Calculated properties

With r²SCAN, we obtain for the (10-10) surface of Zr3Co2PtAl3 (space group P-62m) (18.0 Å film) a surface energy of 2.3 J/m².